Computed values

compound & space group & system & method & remark & result \\
\hline
cubic Mg6O8Ti & Fm-3m & O vacancy defect, 24e site (0.23, 0, 0) & r2SCAN with HSE06 band edges & further charges may be stable & ε(2+/+) − Ev 3.01 eV; Ec − ε(2+/+) 2.46 eV; ε(+/0) − Ev 4.03 eV; Ec − ε(+/0) 1.44 eV \\
Sc2TeS2 & Immm & Te vacancy & DFT-HSE06 & further charges may be stable & ε(2+/+) − Ev 1.43 eV; Ec − ε(2+/+) 0.10 eV; ε(+/0) − Ev 1.50 eV; Ec − ε(+/0) 0.03 eV \\
monoclinic In2O5Sr2 & C2/m & Cl dopant on an O site, at (0, 0, 0), Wyckoff 2a & r2SCAN with HSE06 band edges & - & ε(+/0) − Ev 3.01 eV; Ec − ε(+/0) 0.02 eV \\
tetragonal Al2BeN4Si & I-42m & Be vacancy defect & r2SCAN with HSE06 band edges & - & ε(-/2-) − Ev 2.56 eV; Ec − ε(-/2-) 2.12 eV \\
triclinic FO3TaZn & P-1 & Al dopant on a Zn site & r2SCAN with HSE06 band edges & further charges may be stable & ε(+/0) − Ev 4.83 eV; Ec − ε(+/0) 1.14 eV \\
monoclinic Se3SiSn & P21/c & N dopant on a Se site, 4e site (0.51, 0.72, 0.81) & r2SCAN+rVV10 with HSE06 band edges & further charges may be stable & ε(0/-) − Ev 0.33 eV; Ec − ε(0/-) 1.89 eV \\
Ba2ZrS4 & I4/mmm & V on Zr's site & r2SCAN+rVV10 with HSE06 band edges & The perfect crystal gains by a distortion that a defect or a carrier set off in another calculation, so it is probably unstable at 0 K, and these numbers are for the undistorted form & ε(+/0) − Ev 0.62 eV; Ec − ε(+/0) 0.74 eV; ε(0/-) − Ev 1.03 eV; Ec − ε(0/-) 0.32 eV \\
tetragonal O2Zr & - & interstitial Mo atom & DFT-HSE06 & - & ε(3+/2+) − Ev 2.65 eV; Ec − ε(3+/2+) 3.07 eV \\
monoclinic HfO4Zr & Pc & Mg dopant on a Hf site neighboring a Sr dopant on a Hf site, long-range-ordered alloy & DFT-r2SCAN & the host may rearrange around Mg_Hf–Sr_Hf(+2); the host may rearrange around Mg_Hf–Sr_Hf(+1) & ε(2+/+) − Ev -0.17 eV \\
monoclinic GaIn7O12 & C2/c & interstitial H atom & DFT-HSE06 & - & ε(+/0) − Ev 2.63 eV; Ec − ε(+/0) 0.02 eV \\
quartz-type GeO2 & - & P dopant on a Ge site neighboring a Si dopant on a Ge site & PBE0 & P_Ge–Si_Ge(-1) has rearranged away from the named sites; the host may rearrange around P_Ge–Si_Ge(-1) & ε(+/-) − Ev 5.70 eV \\
OZn & - & F dopant on an O site neighboring a Sn dopant on a Zn site & PBE0 & - & ε(3+/+) − Ev 1.79 eV \\
tetragonal As5Co5Ta4 & I-4 & Co vacancy defect, Wyckoff site 8g, x = 0.11, y = 0.71, z = 0.49 & r2SCAN with HSE06 band edges & - & ε(+/0) − Ev 1.50 eV; Ec − ε(+/0) 0.39 eV; ε(0/-) − Ev 1.65 eV; Ec − ε(0/-) 0.23 eV \\
AlN & - & Sc dopant on an Al site neighboring a N self-interstitial & DFT-HSE06 & - & ε(-/3-) − Ev 4.92 eV; Ec − ε(-/3-) 0.68 eV \\
rhombohedral Al2BaO7Sb2 & R32 & O vacancy defect, 18f (-0.0, 0.59, 0.07) & DD-RSH-CAM & - & ε(-/2-) − Ev 5.50 eV; Ec − ε(-/2-) 0.29 eV \\
Cu2HgSnTe4 & I-42m & Cu on Hg's site & r2SCAN+rVV10 with HSE06 band edges & - & ε(0/-) − Ev 0.03 eV; Ec − ε(0/-) 0.36 eV \\